DFT results

r2SCAN+rVV10 run on GaAlCl4 in Pnna finished: specific isochoric heat capacity cv at T = 298 K = 0.572 J/g·K
r2SCAN+rVV10 run on Cu2Ga2Te3S in C2, at 300 K finished: phonon thermal conductivity = 8.0 W m⁻¹ K⁻¹, lattice thermal conductivity κl in the absence of isotopic disorder = 8.2 W m⁻¹ K⁻¹, lattice thermal conductivity including grain-boundary scattering (100 nm grains) = 3.8 W m⁻¹ K⁻¹, thermal diffusivity due to phonons = 5.0 mm²/s, volumetric heat capacity at constant volume = 1.60 MJ/(m³ K), specific-heat-weighted anharmonic phonon linewidth in percent of frequency = 1.3
r2SCAN + SOC run on STAS (TaAl3Sr3Si2O14), mobile holes (h⁺) finished: Seebeck coefficient α for a doping density of 1e+18/cm³ at 900 K = 815 uV/K, Seebeck coefficient α for a doping density of 1e+19/cm³ at 900 K = 617 uV/K, Seebeck coefficient α for a doping density of 1e+20/cm³ at 900 K = 418 uV/K, Seebeck coefficient α for a doping density of 1e+21/cm³ at 900 K = 219 uV/K
r2SCAN + SOC run on X1-lutetium orthosilicate, mobile holes (h⁺) (remark: The holes are so heavy that they may hop rather than move in bands, which the calculation assumes) finished: Seebeck coefficient α for a doping density of 1e+18/cm³ at 900 K = 820 uV/K, Seebeck coefficient α for a doping density of 1e+19/cm³ at 900 K = 622 uV/K, Seebeck coefficient α for a doping density of 1e+20/cm³ at 900 K = 424 uV/K, Seebeck coefficient α for a doping density of 1e+21/cm³ at 900 K = 225 uV/K
DFT (r2SCAN) run on CuRuF6 in P-1 finished: averaged Cu self-IFC = 197 N/m, averaged Ru self-IFC = 675 N/m, averaged F self-IFC = 144 N/m
r2SCAN + SOC run on CaLa4Cu6S10 in P-1, holes finished: Seebeck coefficient α for a doping density of 1e+18/cm³ at 300 K = 514 uV/K, Seebeck coefficient α for a doping density of 1e+19/cm³ at 300 K = 319 uV/K, Seebeck coefficient α for a doping density of 1e+20/cm³ at 300 K = 155 uV/K, Seebeck coefficient α for a doping density of 1e+21/cm³ at 300 K = 55 uV/K
DFT (r2SCAN) run on TiZr2Pb3O9 in P3m1 (remark: signs depend on the cell's orientation) finished: piezoelectric coefficient e15 = -7.65 C/m2, piezoelectric coefficient e22 = -2.71 C/m2, piezoelectric coefficient e31 = -1.92 C/m2, piezoelectric coefficient e33 = -2.39 C/m2
DFT (r2SCAN) run on Bi2HoO4I in P4/mmm (remark: without LO-TO splitting) finished: highest Γ-point phonon frequency = 541 1/cm
HSE06 + SOC run on Cs2Se3 in Cmc21, conduction electrons finished: Seebeck coefficient α for a doping density of 1e+18/cm³ at 300 K = -459 uV/K, Seebeck coefficient α for a doping density of 1e+19/cm³ at 300 K = -264 uV/K, Seebeck coefficient α for a doping density of 1e+20/cm³ at 300 K = -100 uV/K, Seebeck coefficient α for a doping density of 1e+21/cm³ at 300 K = -18 uV/K
DFT (r2SCAN) run on NbLaSr2N4 in Pmn21 (remark: signs depend on the cell's orientation) finished: ionic Pockels tensor component r33^ion = 5.05 pm/V, ionic Pockels tensor component r23^ion = -2.27 pm/V, ionic Pockels tensor component r13^ion = -2.17 pm/V, ionic Pockels tensor component r42^ion = -0.50 pm/V, ionic Pockels tensor component r51^ion = -0.61 pm/V
DFT (r2SCAN) run on KAgCO3 (potassium silver carbonate) in Pcca finished: static relative permittivity = 6.1
r2SCAN + SOC run on TiNaRbO3 in C2/c, conduction electrons finished: maximum PF/τ at 300 K = 7.7 ×10¹⁰ W/(m K² s), maximum PF/τ at 600 K = 15 ×10¹⁰ W/(m K² s), maximum PF/τ at 900 K = 18 ×10¹⁰ W/(m K² s)